| Formula | Symmetry | System | Functional | Remark | Result |
|---|---|---|---|---|---|
| H-capped Ge(111) surface, one H per top-layer Ge atom | - | reaction Ge-H* + WF6 → Ge-WF5* + HF (ligand exchange on a hydrogen-ended surface), 1.25 nm² cell | HSE06-D3(BJ)//r²SCAN+rVV10 with a ωB97M-V cluster correction | not checked against measurements; its electronic state is in doubt | binding energy before reaction (negative if bound) -0.27 eV |
| amorphous ternary oxide containing indium and zinc in a mole ratio of 2 to 1 | - | O atom (bonded to 3 In and 1 Zn; 2.47 Å from the defect) at an O vacancy with one H 3.3 Å away (charge -1; as H on metal; the missing O was bonded to 3 In and 1 Zn; the metals nearest to the vacant site are In at 1.8 Å, In at 1.9 Å, In at 2.0 Å, In at 3.4 Å and In at 3.5 Å) | r²SCAN | not checked against measurements; a learned potential made the glass; metals trap two of the electrons, and in HSE06 such forms are almost never as stable as charge +1; without the cell's charged background, about 0.2 eV higher per unit of positive charge; with the core hole its sign may differ | initial-state O 1s core-level shift (CLS) from the mean O binding energy in the defect-free film 0.27 eV; defect-induced initial-state shift in the O 1s binding energy of the same atom -0.12 eV |
| tetragonal HfSiO4 | I41/amd | H(i)-Y(Hf), charge +1, spin 1/2, about C1 symmetry, nucleus: Hf with 8 O at 2.05 to 2.30 Å, 2.18 Å from the atom with the most spin | r²SCAN on HSE06 geometries | the isotropic part lacks core polarization | Hf-177 isotropic HFCC -13.4 MHz; ¹⁷⁷Hf anisotropic hyperfine parameter b (A∥ = a + 2b) -0.56 MHz |
| clean (11-20) surface of the 4H polytype of SiC | - | surface Si atom (bonded to 3 C, and to O of the adsorbate; level with the adsorbate-free surface's top heavy atom) beside intact adsorbed acetic acid, coverage 0.93 per nm² | r²SCAN on r²SCAN+rVV10 geometries | at best metastable, as a reacted form is lower | ground-state partial charge on Si from Bader analysis 2.90 e; Bader charge on Si in the core-hole state, including the charge of the hole 2.21 e |
| reaction Ti(CH3CH(CH3)O)4* → Ti(CH3CH(CH3)O)3(CH3C(CH3)O)* + H* on Si-terminated C54-TiSi2(111) precovered with 2.8 CH3CH(CH3)O per nm² | - | 1.82 nm² cell | r²SCAN+rVV10//rev-vdW-DF2 | the same calculation in rev-vdW-DF2 missed its lab check on clean surfaces' barriers; the surface itself rearranges; the search may have missed a lower arrangement of the layer; it binds differently on the clean surface | ΔE_TS relative to the clean surface (gas-phase reference for both) 1.61 eV |
| cubic CoSi2 | Fm-3m | decohesion at a (111) layer of zirconium atoms substituting for cobalt, fluorite-type structure, 2.05 Zr per nm² or 1 per 4 primitive cells of the plane, neutral cell, cut between atomic planes 1.53 Å apart, with Si outermost on both sides, with Zr on the relaxed surface after cleaving | r²SCAN | - | QTAIM atomic charge q(Zr) 1.42 e; shortest zirconium-silicon distance 2.647 angstrom; signed perpendicular distance Δz of Zr above the outermost atom of the host -0.20 angstrom |
| polar orthorhombic (Pca21) ZrO2 with Ba on 6.25% of the cation sites and Nb on 12.5% of the cation sites | - | stress-free, one quasi-random Zr26Nb4Ba2O64 cell, single domain, axis 1 the long one and 3 along the polarization as counted from fluorite | r²SCAN | not checked against measurements | elastic constant C11 252 GPa; elastic constant C22 314 GPa; elastic constant C33 305 GPa; elastic constant C23 100 GPa; elastic constant C13 67 GPa; elastic constant C12 91 GPa |
| a-InGaZnO (In:Ga:Zn = 1:4:1) | - | Ga atom (bonded to 4 O; 3.63 Å from the defect) at an O vacancy (charge 0; the missing O was bonded to 3 Ga; nearest metals Ga at 1.5 Å, Ga at 1.7 Å, Ga at 2.5 Å, Ga at 3.3 Å and Ga at 3.5 Å) | HSE06 on r²SCAN geometries | such values missed their lab check; a learned potential made the glass | ⁷¹Ga QCC (C_Q) 11.4 MHz |
| zincblende GaAs | - | Rh(Ga) defect, net spin 2 μB at charge 0 and 3 μB at charge -1 | r²SCAN | the spin is unsure; the carrier changes its orbital on the way; such barriers missed their lab check, and real ones can be far lower | classical e⁻ capture barrier (CCD curve crossing, q_initial = 0) 0.13 eV; E_b (Marcus), electron capture, q = 0 0.16 eV; nonradiative hole capture barrier in the Marcus approximation, charge state -1 before capture 0.46 eV |
| a-InGaZnO (In:Ga:Zn = 2:1:3) | - | O atom (neighbours Zn at 1.86 Å (which has 3 O), Zn at 1.97 Å (4 O), Zn at 2.05 Å (3 O), Zn at 2.07 Å (4 O); 2.51 Å from the defect) at an O vacancy holding two H (charge 0; as two H on metals; the missing O was bonded to 2 In and 2 Zn; nearest metals In at 2.2 Å, In at 2.2 Å, Zn at 2.4 Å, Zn at 3.1 Å and Zn at 3.1 Å) | LAK ΔSCF on r²SCAN geometries | not checked against measurements; a learned potential made the glass | XPS chemical shift ΔE_b of the O 1s level relative to its mean in the defect-free film -0.26 eV |
| tetragonal MgZnSe2 | P-4m2 | As(i) defect, an ordered alloy, with the pure elements as reservoirs | r²SCAN+rVV10 with HSE06 band edges | a lower state may be missing; not checked against measurements | defect formation energy with E_F halfway between the VBM and CBM 2.79 eV; ground-state defect charge for E_F − E_V = E_g/2 1 e |
| the reaction CH3OH* → CH3* + OH* on Ru(0001) precovered with 1.3 PhEt per nm² | - | 1.59 nm² cell, PhEt: ethylbenzene | RPBE//rev-vdW-DF2 | only an estimate, as no saddle converged; the clean surface's cell may differ in width | ΔE_TS relative to the clean surface (gas-phase reference for both) -0.35 eV |
| fluorine-terminated (0001) surface of α-quartz SiO2 (9.7 F atoms per nm²) | - | etch step (*O)SiF3 + HF(g) + NH3(g) → *OH + NH3(g) + SiF4(g) (HF breaking the last Si-O back bond, with NH3 as the proton's relay; once the site has reacted with 1 HF), 1.44 nm² cell | r²SCAN+rVV10 | - | newly formed O–H bond distance in the product state 0.97 angstrom |
| amorphous ternary oxide containing indium and zinc in a mole ratio of 5 to 1 | - | In atom (bonded to 5 O at 2.07 to 2.30 Å), defect-free, quenched sample 7 | LAK on r²SCAN geometries | such values missed their lab check, which had only other elements; a learned potential made the glass | ¹¹⁵In nuclear quadrupole coupling constant (C_Q) -268 MHz |
| orthorhombic Ni2Si | Pnma | Mn(Si) defect | r²SCAN | - | QTAIM atomic charge q(Mn) 0.71 e; local magnetic moment on Mn 3.67 μ_B; V_rel 2.9 Å³; shortest manganese-nickel distance 2.39 angstrom; shortest manganese-silicon distance 2.95 angstrom |
| PtAl2 | Fm-3m | In on Al's site, rich limits set by the pure elements or spontaneous vacancies, ignoring other compounds | optB86b-vdW on r²SCAN geometries | not checked against measurements | In impurity formation energy in the Pt-rich limit, referenced to bulk In -0.34 eV; In impurity formation energy in the Al-rich limit, referenced to bulk In 0.99 eV |